Computed values

Hf2SnS4Se2 (P3m1, No. 156) was studied in HSE06+D3(BJ), where its theoretical energy band gap equals 1.21 eV.
Within r2SCAN+D4, Ag5Cu3 (P4/mmm, No. 123) (+0.75% axial strain in the [110] direction) is found to have a theoretical energy band gap of 0.00 eV.
periclase (MgO) was studied in B1WC, where its theoretical energy band gap equals 6.27 eV. Experiment gives MgO (Fm-3m) a band gap of 7.6 eV.
Within AM05, SrTiGe (P4/nmm) (on the lattice of SrMnGe) is found to have a theoretical energy band gap of 0.00 eV.
SiGe3N4O2 (P1) was studied in PBEsol, where its theoretical energy band gap equals 2.95 eV.
KNa2TlBrCl3 (Pm, No. 6) ((001)-plane biaxial strain: +3%, cell clamped out of plane) was studied in HSE06, where its theoretical energy band gap equals 4.63 eV.
NaLiO2 (P-6m2) was studied in BEEF-vdW, where its theoretical energy band gap equals 1.60 eV.
Within r2SCAN, K3Bi3Te2SSe3 (Cm, No. 8) is found to have a theoretical energy band gap of 1.42 eV.
orthorhombic BaSi2 ((010) biaxial strain, ε = +0.8%) was studied in SG4, where its theoretical energy band gap equals 0.63 eV. In experiments on unstrained BaSi2 (Pnma), the band gap is 1.3 eV.
Zr2BC (Amm2, No. 38) was studied in PBEsol, where its theoretical energy band gap equals 0.00 eV.
TiTaAlC (P63mc) was studied in HSE12s, where its theoretical energy band gap equals 0.00 eV.
Within HSE06, Sr4PbTeSe4 (I4/m, No. 87) is found to have a theoretical energy band gap of 2.32 eV.
Within PBE0, Mg4Si3GeN8 (P1, No. 1) (+2.4% axial strain in the [010] direction) is found to have a theoretical energy band gap of 5.74 eV.
MgHg2ZnTe4 (Pmm2, No. 25) (cell parameters taken from CdHg2ZnTe4) was studied in HSE06, where its theoretical energy band gap equals 1.09 eV.
Within PBEsol, rhombohedral Al4C3 (R-3m, No. 166) is found to have a theoretical energy band gap of 1.25 eV. Experimentally, Al4C3 (R-3m) has a band gap of 2.0 eV (approximate value).
Cu3Ir4Pb2 (P-3m1, No. 164) was studied in HISS, where its theoretical energy band gap equals 0.00 eV.